β-SiC, $\mathrm{Cr_{Si}}$, 3C polytype, charge 0, spin 1, about Td symmetry, nucleus: Si with 4 C at 1.88 to 1.89 Å, 3.09 Å from the atom with the most spin, mean of 12 alike | r2SCAN on HSE06 geometries (remark: the isotropic part lacks core polarization) | isotropic ²⁹Si hyperfine coupling a -16.4 MHz | axial ²⁹Si hyperfine coupling b (A∥ = a + 2b) -1.10 MHz
Ru(0001), with a quarter layer of O in hcp hollows (2×2), intact adsorbed SiMeCl3, coverage 0.99 per nm² | r2SCAN on r2SCAN+rVV10 geometries (remark: at best metastable, as a reacted form is lower) | work function with the adsorbate 4.64 eV
HfSiO$_4$ (space group #141), ($\mathrm{F_{O}}$ + $\mathrm{N_{O}}$) complex, lowest-energy structure taken separately for each charge | HSE06 (remark: not checked against measurements) | relaxation volume (charge 0) 3.1 Å³ | slope of the formation energy with tensile biaxial strain in the (001) plane (charge 0) -48 meV/% | slope of the formation energy with tensile strain under uniaxial stress along [100] (charge 0, minimum over orientations) -51 meV/% | slope of the formation energy with tensile strain under uniaxial stress along [100] (charge 0, maximum over orientations) 5 meV/%
Si(100)-(2×1) surface with every surface dimer terminated by one F per atom, etch step F(g) → F (on the site's own Sn), with none of the surface's bonds parted (the first reaction of F• near the Sn-Si back bond of (*Si)2SnF2; once the site has reacted with 1 F2; Sn in place of the reacting Si atom), 1.18 nm² slab cell | r2SCAN+rVV10 (remark: its electronic state is in doubt) | length of the new Sn-F bond in the product 1.98 Å
glassy In$_2$O$_3$, In atom (bonded to 5 O; 2.87 Å from the defect) at interstitial H (charge +1; as a hydroxyl; nearest metals In at 2.6 Å, In at 2.7 Å, In at 2.8 Å, In at 2.9 Å and In at 2.9 Å) | HSE06 on r2SCAN geometries (remark: such values missed their lab check, which had only other elements; a learned potential made the glass) | quadrupole coupling C_Q of ¹¹⁵In 361 MHz
corundum (Al$_2$O$_3$), ($\mathrm{Mg_{Al}}$ + $\mathrm{Y_{Al}}$) complex, charge state -1 | r2SCAN | Bader charge of O (mean over 2 atoms 1.5 Å from the defect's centre) -1.59 e | Bader charge of O (one atom 2.2 Å from the defect's centre) -1.66 e | Bader charge of O (one atom 2.5 Å from the defect's centre) -1.63 e | Bader charge of O (one atom 2.6 Å from the defect's centre) -1.65 e | Bader charge of Al (one atom 2.7 Å from the defect's centre) 2.51 e | Bader charge of O (one atom 2.7 Å from the defect's centre) -1.61 e
gas-phase ion-pair formation e⁻ + Ir(NMe2)3 → Ir(NMe2)2⁻ + NMe2⁺ (rearranged) + e⁻ | PBE0-D3(BJ)//ωB97X-D3(BJ) (remark: not checked against measurements) | thermochemical threshold energy at 0 K 7.83 eV
near-interface H_i at the GaN(0001)/Al$_2$SiO$_5$ interface, 3.3 Å inside the amorphous Al$_2$SiO$_5$ from interface 2, where it meets the N face (000$\bar{1}$) of GaN, charge +1 geometry bonded to 1 O, charge -1 geometry bonded to 2 Al | HISS (remark: one site in one model; a metastable level in HSE06; includes a wider rearrangement of the stack; not converged with the cell's size; the same calculation in HSE06 missed its lab check) | transition level above valence band of GaN (0/-1) 1.09 eV
diffusion of the pair of substitutional S and a vacancy on Si sites along the coincidence interface of Si-terminated CoSi2(111) with Ta-terminated WC-type TaN(0001), 7:12 supercell match, relative rotation 10.9°, with the strain (-2.2% and -2.2%) applied to TaN | r2SCAN (remark: this method missed its lab check; an idealized interface) | migration barrier (along [-101]) 3.38 eV | migration barrier (along [1-21]) 3.38 eV | migration barrier in the easiest direction minus the bulk's 1.30 eV | migration barrier in the easiest direction minus the bulk's, plus the segregation energy -0.60 eV
pristine (10$\bar{1}$0) face of GaN, ordered monolayer of the thiol C12H10S (R-SH → RS* + H*, R = biphenyl-4-yl, H* on a surface anion), coverage 4.06 molecules nm⁻², 2 per surface cell | rev-vdW-DF2 | mean number of bonds to the surface 1.5 per molecule | mean bond length from the molecule's S to the surface's Ga 2.41 Å
conversion of adsorbed RhCl(PF3)2 and adsorbed boron into adsorbed Rh(PF3)2 and adsorbed BCl on Rh(100) | harmonic transition-state theory on RPBE//rev-vdW-DF2 (remark: a ligand is bound by another atom than usual; the barrier may be far too high, as the path may not begin at the reactant's lowest pose) | log10 of the backward rate constant in s⁻¹ (300 °C, per site at unit coverages) 9.6
gas-phase protolysis MgCp2 + HCOOH → Mg(HCOO)Cp + CpH | transition-state theory with Eckart tunneling on ωB97M-V//ωB97X-D3(BJ) (remark: this method missed its lab check on rates; overstated, as the saddle lies below the reactants) | log10 of the rate constant in cm³ molecule⁻¹ s⁻¹ (100 °C, high-pressure limit) -12.2 | log10 of the rate constant in cm³ molecule⁻¹ s⁻¹ (200 °C, high-pressure limit) -12.6 | log10 of the rate constant in cm³ molecule⁻¹ s⁻¹ (300 °C, high-pressure limit) -12.8 | log10 of the rate constant in cm³ molecule⁻¹ s⁻¹ (400 °C, high-pressure limit) -13.0
Si$_{0.5}$Ge$_{0.5}$(100) (2×1), H-capped on every dimer atom, with 0.8 nm⁻² of extra O added, recoil ejection of SiO from the surface, one trajectory at a recoil energy of 10.31 eV, collective outward-normal kick to SiO including bridging ligands, 3 Si-Ge and 1 O-Si surface bonds, Si 2.83 Å below the highest atom, 1.22 nm² cell, 0 K | r2SCAN molecular dynamics | gain in potential energy (at 8.09 fs) 1.38 eV | gain in potential energy (at 16.82 fs) 3.40 eV | gain in potential energy (at 27.3 fs) 4.96 eV | gain in potential energy (at 40.8 fs) 5.83 eV | gain in potential energy (at 54.3 fs) 6.53 eV | gain in potential energy (at 70.8 fs) 7.03 eV
amorphous ternary oxide containing indium and gallium in a mole ratio of 1 to 2, O atom (bonded to 2 In and 2 Ga; 2.84 Å from the defect) at interstitial H (charge -1; as H on metal; nearest metals In at 1.8 Å, Ga at 1.9 Å, Ga at 2.6 Å, In at 2.7 Å and Ga at 3.2 Å) | LAK on r2SCAN geometries (remark: such values missed their lab check; a learned potential made the glass; usually not the lowest form at this charge) | quadrupole coupling C_Q of ¹⁷O 1.70 MHz
defect complex of C_O and H near the interface of amorphous SiO$_2$ on amorphous InGaZnO$_4$, 2.2 angstroms inside the InGaZnO$_4$ (amorphous) from interface 2 | HISS (remark: one site in one model; a metastable level in HSE06; the passivant doesn't stay bonded at the defect; includes a wider rearrangement of the stack; an unsure charge correction; the same calculation in HSE06 missed its lab check) | transition level above valence band of amorphous InGaZnO4 (+4/+3) 2.14 eV
aqueous [GeCl2(OH)]⁻, trigonal pyramidal, singlet | B3LYP-D4/C-PCM with no outer waters | bond length from Ge to Cl 2.402 Å | bond length from Ge to hydroxide 1.869 Å